{"formula": "1T-PtSe2", "case": "shear strain of +1.8% between the [1-100] and [11-20] directions", "xc": "r2SCAN+D3(BJ)", "mean distance to the nearest neighbour [Å]": 2.507, "shortest distance from Se to its first shell of neighbours [Å]": 2.507, "longest distance from Se to its first shell of neighbours [Å]": 2.521}
{"formula": "tetragonal Y2CoNi4Si3", "sg": "P-4m2, no. 115", "case": "-1% strain applied along the [100] axis", "xc": "TPSS", "density of states within about 0.2 eV of the Fermi level [states/eV per atom]": 0.737, "spin polarisation near the Fermi level [%]": -11.61, "largest spin moment on one atom [μB]": 1.620}
{"formula": "RbKMg2BiSb", "sg": "Aem2", "xc": "evGW0@PBEsol", "calculated band gap [eV]": 1.1}
{"formula": "Fe2Pd5", "sg": "C2/c", "xc": "DFT-PBEsol", "net moment [μB/atom]": 1.1}
{"formula": "TaMnPt6", "sg": "P4/mmm", "xc": "TM", "net moment [μB/atom]": 0.6}
{"formula": "MgFeSn", "sg": "P4/nmm", "case": "spins up-up-down-down", "xc": "DFT-r2SCAN", "remark": "doubtful", "energy relative to the parallel start [meV per Fe atom]": 95.86}
{"formula": "BiAsS", "sg": "Pnma", "xc": "PET-OMAD-S (machine-learned potential)", "volume [Å³/atom]": 24}
{"formula": "orthorhombic AlMo5", "sg": "Cmmm, no. 65", "xc": "HISS", "density of states within about 0.2 eV of the Fermi level [states/eV per atom]": 0.658}
{"formula": "tetragonal LaCuGa3", "sg": "I4mm, no. 107", "case": "-1% strain applied along the [110] axis", "xc": "DFT-r2SCAN", "mean transverse strain [%]": 0.261}
{"formula": "hexagonal Xe", "sg": "P63/mmc, no. 194", "case": "pressure: 4.5 GPa", "xc": "DFT (LDA)", "hole mass (harmonic mean over directions) [m_e]": 0.748}
{"formula": "Zr2Te", "sg": "Cmcm", "case": "-1.5% biaxial strain in the (010) plane", "xc": "HSEsol+SOC", "calculated band gap [eV]": 0.0}
{"formula": "orthorhombic BaMg3O4", "sg": "Cmmm, no. 65", "xc": "MACE-MPA-0 (machine-learned potential)", "lowest optical phonon at the zone centre (negative if imaginary) [cm⁻¹]": -159.8}
{"formula": "Cs4MgCdPb2", "sg": "C2/m", "xc": "SOGGA", "shear modulus (Hill average) [GPa]": 5.21, "Young's modulus (Hill average) [GPa]": 13.54, "Poisson's ratio (Hill average)": 0.300, "longitudinal speed of sound in a polycrystal [km/s]": 1.915, "transverse speed of sound in a polycrystal [km/s]": 1.023}
{"formula": "monoclinic IrSnTe4", "sg": "P2/m, no. 10", "xc": "rVV10", "bulk modulus [GPa]": 49}
{"formula": "monoclinic MnAlB", "sg": "C2/m, no. 12", "case": "(001) plane strained biaxially by +2.4%", "xc": "r2SCAN+rVV10", "remark": "doubtful: the gap is so narrow that the bands may be crossed or inverted", "calculated smallest direct gap [eV]": 0.450}
{"formula": "tetragonal Ti2Rh2In", "sg": "P4/mbm, no. 127", "case": "keeping the Ti2Co2In lattice", "xc": "DFT-r2SCAN", "density of states within about 0.2 eV of the Fermi level [states/eV per atom]": 0.603}
{"formula": "orthorhombic Au2MgGeS4", "sg": "Pmn21, no. 31", "xc": "PET-OMat-S (machine-learned potential)", "energy of formation [eV/atom]": -0.4}
{"formula": "Hf4TeSe3", "sg": "Cc", "case": "Cc order with 50% unlike pairs", "xc": "PET-MAD-S 1.6 (machine-learned potential)", "energy of formation [eV/atom]": -1.1}
{"formula": "orthorhombic TiCuGa2", "sg": "Cmcm, no. 63", "xc": "BEEF-vdW", "density of states within about 0.2 eV of the Fermi level [states/eV per atom]": 0.691}
{"formula": "cubic Mg2ScNbO6", "sg": "Fm-3m, no. 225", "xc": "SCAN+rVV10", "energy of formation [eV/atom]": -2.7}
{"formula": "hexagonal ordered TaW0.5Mo0.5Se4", "sg": "P-6m2, no. 187", "case": "+1.6% strain applied along the [11-20] axis", "xc": "LAK", "density of states within about 0.4 eV of the Fermi level [states/eV per atom]": 0.338}
{"formula": "tetragonal Mg4ZrAg5", "sg": "P4/mmm, no. 123", "xc": "SevenNet-0 (machine-learned potential)", "remark": "without LO-TO splitting", "top optical phonon [cm-1]": 201}
{"formula": "monoclinic TaPtGe", "sg": "P21/m, no. 11", "xc": "DFT-HSE06", "elastic Debye temperature [K]": 306.1}
{"formula": "ZnHF", "sg": "Pmn21", "case": "on the lattice of MgHF", "xc": "evGW0@PBEsol", "calculated band gap [eV]": 3.8}